Calculated properties

With LDA, we obtain for MoS4Te2W2 [Cm] a calculated band gap of 0.78 eV. Calculations on As5Ga6InP2 [Cm] with r2SCAN yield a lattice parameter along the a axis of 17.48 Å, a unit cell dimension b of 4.008 Å and a cell parameter along the c axis of 9.818 Å. Calculations on In on the Ga site (site 1 of 3) in FeGa [R-3m] (1 in 13) with PBEsol+DMFT yield a largest long-lived d-shell local moment in the paramagnetic state of 1.941 μ_B and a largest instantaneous d-shell magnetic moment of 2.389 μ_B. Calculations on a neutral Ir vacancy in YTiIr2Al [I-4m2] (25-atom cell) with r2SCAN yield a density of electronic states g(E) within roughly 0.4 eV on either side of the Fermi level of 0.730 states/eV per atom. With PBEsol, we obtain for a neutral Ga-on-As antisite defect (site 3 of 3) in As2GaIn3P2 [P-4m2] (32-atom cell) (remark: doubtful) a total spin moment per cell of 0.455 μ_B and a largest single-site spin moment (m_max) of 0.076 μ_B. Calculations on Zn on the Al site in AgAlS4Si [I-4] (1 in 5) with LDA yield a calculated maximum bandgap in the neighbourhood of the Fermi energy of 2.848 eV and a calculated ε(lowest unoccupied) − ε(highest occupied) of 0.000 eV. With MACE-MPA-0 (machine-learned potential), we obtain for Ba2BiIrO6 [P-1] a B0 of 118 GPa. Calculations on Hf on the Sr site in Al4NiPt3Sr2 [C222] (1 in 6) with HSE06 yield a density of electronic states g(E) within roughly 0.4 eV on either side of the Fermi level of 0.414 states/eV per atom. Calculations on a neutral Zr vacancy (site 3 of 5) in Zr4InN [P2/m] (24-atom cell, from the pure elements) with HSE06 (remark: doubtful: it includes the strain energy of another functional's geometry) yield a ΔEf of 2.09 eV. With SevenNet-l3i5 (machine-learned potential), we obtain for Ni substituting for Pd (9-fold site) in CaPd4Al6 [P-6m2] (1 in 12) a ΔE_sub of 0.22 eV. With PET-MAD-S 1.6 (machine-learned potential), we obtain for Pd substituting for Au in Ni2AuSn4 [R-3m] (1 in 4) a ΔE_sub of -0.60 eV. Calculations on Ta on the Pb site in rocksalt lead(II) telluride (1 in 16) with MACE-MPA-0 (machine-learned potential) yield a ΔE_sub of 2.04 eV.